crystal, case, method, remark, result
the transition state of the gas-phase oxidative addition Ir(C2H4)Cp + CH3CH2I → Ir(C2H4)(C2H5)CpI, singlet path, ωB97X-D3(BJ), -, C···I separation in the bond undergoing cleavage 2.41 Å; C-I Mayer bond order (breaking bond) 0.70; bond-forming Ir···C distance 2.73 Å; Mayer bond order of the developing iridium–carbon bond 0.23; bond-forming Ir···I distance 2.67 Å; Mayer bond order of the developing iridium–iodine bond 0.51
gas-phase oxidative-addition TS for RhCl(PF3)2 + CH3CH2I → Rh(C2H5)ClI(PF3)2, singlet pathway, ωB97X-D3(BJ), -, C···I separation in the bond undergoing cleavage 2.62 Å; C-I Mayer bond order (breaking bond) 0.48; bond-forming Rh···C distance 2.43 Å; Mayer bond order of the developing rhodium–carbon bond 0.48; bond-forming Rh···I distance 2.56 Å; Mayer bond order of the developing rhodium–iodine bond 0.81
vapor-phase oxidative addition (OA) step Mo(CO)5 + CH3CH2I → Mo(C2H5)I(CO)5, -, ωB97X-D3(BJ), "a species has a lower, rearranged form", separation in the product of the carbon and iodine atoms whose bond was cleaved 4.90 Å; product Mayer bond order for the broken carbon–iodine bond 0.03; product Mo-C bond length (bond formed by the reaction) 2.36 Å; MBO of the newly formed Mo–C bond in the product 0.81; product Mo-I bond length (bond formed by the reaction) 2.79 Å; MBO of the newly formed Mo–I bond in the product 0.91
gas-phase oxidative addition Ru(C2H5)Cp(CO) + CH3CH2I → Ru(C2H5)2CpI(CO), -, ωB97X-D3(BJ), -, separation in the product of the carbon and iodine atoms whose bond was cleaved 3.10 Å; product Mayer bond order for the broken carbon–iodine bond 0.03; product Ru-C bond length (bond formed by the reaction) 2.20 Å; MBO of the newly formed Ru–C bond in the product 0.83; product Ru-I bond length (bond formed by the reaction) 2.67 Å; MBO of the newly formed Ru–I bond in the product 0.89
gaseous ICN, name: cyanogen iodide, ωB97X-D3(BJ), -, r(C-I) 1.988 Å; r(C-N) 1.150 Å; I–C–N angle 180 degrees